1. S diffusion along the coincident-site Cu(111)/SiO₂(0001) heterointerface (O-terminated α-quartz SiO₂), surface cell ratio 4:1, misorientation 0°, ε1 = 2.8% and ε2 = 2.8% in SiO₂: r2SCAN meta-GGA (remark: this method missed its lab check; an idealized interface; may depend on the cell's width) S interstitial/interstitialcy migration energy, [1̄01] direction 1.09 eV, S interstitial/interstitialcy migration energy, [12̄1] direction 1.27 eV